Simulation summary

## NiScY2Zn2 [P2/m]
DFT (r2SCAN) results
transverse sound velocity vt of the polycrystalline aggregate: 2.634 km/s
Debye temperature from elastic constants: 321.3 K

## As2Be2GeP2Si [P1]
MACE-MPA-0+D3(BJ) (machine-learned potential) results
transverse sound velocity vt of the polycrystalline aggregate: 3.572 km/s
Debye temperature from elastic constants: 453.9 K

## Co3IrNi [R3m]
DFT-PBEsol results
transverse sound velocity vt of the polycrystalline aggregate: 3.226 km/s
Debye temperature from elastic constants: 474.9 K

## Os2Pd4Ru [C2/m]
PET-MAD-S 1.6 (machine-learned potential) results
transverse sound velocity vt of the polycrystalline aggregate: 2.566 km/s
Debye temperature from elastic constants: 351.3 K

## AsO8PSc2 [Amm2]
GAM results
transverse sound velocity vt of the polycrystalline aggregate: 3.893 km/s
Debye temperature from elastic constants: 549.7 K

## As3Hf2Mg2Pt4Sb [C2]
PET-OMAD-S (machine-learned potential) results
transverse sound velocity vt of the polycrystalline aggregate: 1.849 km/s
Debye temperature from elastic constants: 230.0 K

## InGaAs2 [P4/mmm]
DFT (r2SCAN) results
transverse sound velocity vt of the polycrystalline aggregate: 2.360 km/s
Debye temperature from elastic constants: 283.8 K

## Pt2Ti3V3 [R32]
DFT (r2SCAN) results
transverse sound velocity vt of the polycrystalline aggregate: 3.276 km/s
Debye temperature from elastic constants: 443.8 K